DFT results

[LAK on r²SCAN geometries] a-InGaZnO4 (low density, 4.75 g/cc), O atom (bonded to 1 In, 1 Ga and 1 Zn; 3.52 Å from the defect) at an O vacancy holding two H (charge 0; as two H on metals; the missing O was bonded to 2 In, 1 Ga and 1 Zn; nearest metals Zn at 2.0 Å, Ga at 2.4 Å, In at 2.5 Å, In at 2.5 Å and Ga at 3.3 Å) (remark: such values missed their lab check; a learned potential made the glass): ¹⁷O quadrupolar coupling constant C_Q = 4.20 MHz